Simulation summary

With r2SCAN+rVV10//rev-vdW-DF2, we obtain for CHOH on CO-precovered Ir(111) (3.9 CO/nm²) (1.03 nm² surface supercell) (remark: the same calculation in rev-vdW-DF2 missed its lab check on clean surfaces) a formation energy (against CH4(g), H2O(g) and H2(g)) of 1.19 eV and a change in adsorption energy from the clean surface (positive if weaker) of 0.23 eV.
With ωB97M-V/SMD//B3LYP-D4, we obtain for the aqueous cleavage of the Si-N bond of Si(SiH3)3-NHSiH3 (a cluster model of silicon-rich nitride) by water (helped by H3PO4) (reactants plus 3 explicit H2O, etchant conc. 1 M, direct non-adduct route) (remark: this method missed its lab check) a Gibbs energy of the reactant complex relative to the separated reactants (25 °C) of 34.7 kJ/mol, a Gibbs energy of the transition state relative to the separated reactants (Si-O forms, Si-N breaks and H transfer, 25 °C) of 39.5 kJ/mol and a Gibbs energy of the product complex relative to the separated reactants (25 °C) of -12.0 kJ/mol.
Calculations on the reaction Rh(CH2CHCH2)(CO)2* → Rh(CH2CHCH2)(CO)* + CO* on Si-terminated MnP-type RhSi(011) (axes b < a < c) precovered with 20.2 Rh per nm² (1.58 nm² surface supercell) with rev-vdW-DF2 (remark: this method missed its lab check on clean surfaces' barriers; the surface itself rearranges) yield an energy of the transition state relative to the gas-phase reactant of -4.40 eV.
Calculations on a bilayer of α-In2Se3-type In2S3 (fourfold side up) on α-In2Se3-type In2S3 (fourfold side down) with its upper layer shifted 5/12 of the cell's long diagonal from AbBcA AcBbA stacking (at +4% biaxial strain, sites lettered from the bottom, anions in capitals, AbBcA BaCcB is at 1/3) with r2SCAN+rVV10 (remark: not checked against measurements) yield an energy relative to AbBcA BaCcB stacking of 15.50 meV per unit cell, an interlayer spacing between the facing atomic planes of 2.952 Å and an electrostatic potential step (vacuum above minus below) of -13.3 mV.
Calculations on an N atom (in C8H26N4Sn; bonded to H, 2 C and Sn; donating an H bond to O; N-C 1.47 Å, N-Sn 2.44 Å) of reacted Sn(NMe2)4 (turned into C8H26N4Sn (with H2 from the slab, on Ge)) on Si0.5Ge0.5(100) surface with OH bound to the Si atom and H to the Ge atom of each dimer, on alternating sides of the row (θ = 0.82 nm⁻²) with HSE06 ΔSCF on r2SCAN+rVV10 geometries (remark: its lab check passed, but had no case like this; one random arrangement of the alloy; other products may be lower) yield a core-level N 1s binding energy (from the vacuum level of the adsorbate-free surface, calibrated to one measured line) of 404.37 eV.
With LDA, we obtain for polar orthorhombic (Pca21) Hf0.5Zr0.5O2 with Ge on 3.12% of the cation sites and Ti on 3.12% of the cation sites (stress-free, one quasi-random Hf15Zr15GeTiO64 cell, uniform polarization reversal with oxygen crossing the cation planes, through Pbcm) (remark: the same calculation in r2SCAN+rVV10 missed its lab check; real films switch at far lower fields) an intrinsic coercive field from the path's steepest slope (forward) of 16.2 MV/cm and an intrinsic coercive field from the path's steepest slope (backward) of 15.9 MV/cm.
Calculations on a Cl atom (bonded to 2 Al) of intact adsorbed [AlMe2Cl]2 on OH-terminated α-cristobalite SiO2(101) bearing 4.9 single Si–OH groups per square nanometer (θ = 0.61 nm⁻²) with r2SCAN+rVV10 (remark: partly dissociated, with a bond stretched by over 18%) yield a bond length Cl-Al of 2.32 Å and a height above the adsorbate-free surface's top heavy atom of 3.2 Å.
Calculations on an O vacancy with added 2 F near the interface of HfO2/SiO2 on Si(001) (model 2) (distance from interface 1 0.0 Å, within Si, upper (001) face adjoining SiO2) with HISS (remark: one site in one model; a metastable level in HSE06; the same calculation in HSE06 missed its lab check) yield a transition level above valence band of Si (+2/+1) of 0.62 eV.
Calculations on manganese replacing arsenic in α-As2Te3 (4i site, CN = 6 (Te), mean d = 2.88 Å) with HSE (remark: this charge state isn't settled) yield a distance from the Mn atom to its nearest neighbour, Te (charge +1) of 2.70 Å, a displacement of the Mn atom from the lattice site (charge +1) of 0.11 Å, a distance from the Mn atom to its nearest neighbour, Te (charge 0) of 2.70 Å, a displacement of the Mn atom from the lattice site (charge 0) of 0.12 Å, a distance from the Mn atom to its nearest neighbour, Te (charge -1) of 2.83 Å and a displacement of the Mn atom from the lattice site (charge -1) of 0.07 Å.
With harmonic transition-state theory on optB88-vdW//rev-vdW-DF2, we obtain for the reaction Ru(C6H6)(chd)* → Ru(chd)* + C6H6* on Ru(10-15) (chd: 1,3-cyclohexadiene) (remark: the same calculation in rev-vdW-DF2 missed its lab check on barriers; an adsorbate's ring lies on the surface, and has nearly left its metal; no saddle, as the path falls straight to the products) a log10 of the forward rate constant in s⁻¹ (200 °C) of 13.0, a log10 of the forward rate constant in s⁻¹ (300 °C) of 13.1 and a log10 of the forward rate constant in s⁻¹ (400 °C) of 13.1.
Calculations on a Ga atom (neighbours O at 1.85, 1.94, 2.05 and 2.05 Å; H at 1.72 Å; nearest metal Ga at 2.96 Å; 1.72 Å from the defect) at an O vacancy holding one H (charge +1; as H on metal; the missing O was bonded to 1 In and 2 Ga; nearest metals Ga at 1.9 Å, In at 2.3 Å, Ga at 2.5 Å, Ga at 2.8 Å and Ga at 3.5 Å) in amorphous ternary oxide containing indium and gallium in a mole ratio of 1 to 2 with HSE06 on r2SCAN geometries (remark: such values missed their lab check; a learned potential made the glass) yield a quadrupole coupling C_Q of ⁷¹Ga of 22.3 MHz and a field-gradient asymmetry η of 0.64.
With DD-PBE0 on HSE06 geometries, we obtain for Se on Si's site next to Se on Si's site in diamond cubic Si (space group Fd-3m) (charge +1, spin 1/2, about D3d symmetry, nucleus: Si with 4 Si at 2.35 to 2.36 Å, 5.86 Å from the atom with the most spin, mean of 12 alike) (remark: probably depends on the cell's size; sensitive to the k-mesh; the isotropic part lacks core polarization) an isotropic ²⁹Si hyperfine coupling a of -9.93 MHz and an axial ²⁹Si hyperfine coupling b (A∥ = a + 2b) of -0.36 MHz.
Calculations on Al on C's site next to N on C's site in C (space group Fd-3m) (in its lowest form at each charge) with HSE yield a relaxation volume (charge -1, Fermi level at the valence band top) of 11.3 Å³, a relaxation volume (charge -1, Fermi level at the conduction band bottom) of 10.4 Å³, a slope of the formation energy with tensile biaxial strain in the (001) plane (charge -1, Fermi level at the valence band top, minimum over orientations) of -642 meV/%, a slope of the formation energy with tensile biaxial strain in the (001) plane (charge -1, Fermi level at the valence band top, maximum over orientations) of -462 meV/%, a slope of the formation energy with tensile strain under uniaxial stress along [110] (charge -1, Fermi level at the valence band top, minimum over orientations) of -397 meV/% and a slope of the formation energy with tensile strain under uniaxial stress along [110] (charge -1, Fermi level at the valence band top, maximum over orientations) of -218 meV/%.
With optB88-vdW on rev-vdW-DF2 geometries, we obtain for an ordered monolayer of the carboxylic acid C7H6O2 (R-COOH → RCOO* + ½ H2, R = phenyl) on bare NiAl(110) (4.33 molecules per nm², 2 per cell) (remark: not checked against measurements) a reaction energy per molecule (from the uncoated surface and the gas, negative if favourable) of -2.17 eV.
With r2SCAN+rVV10//rev-vdW-DF2, we obtain for CHNH2(a) → CHNH(a) + H(a) on RuAl(110)-Al/Ru (remark: not checked against measurements; the slab's lower magnetic state isn't used) a reaction energy (each species adsorbed separately) of -0.81 eV.
With DD-r2SCAN, we obtain for a defect pair of beryllium replacing gallium and an arsenic-site vacancy in zinc-blende GaAs (net magnetization 0 μB (q = 0), 1 μB (q = -1), metastable geometry for q = 0) (remark: one charge is never the lowest (negative U)) a transition level above valence band (0/-1) of 1.06 eV and a transition level below conduction band (0/-1) of 0.29 eV.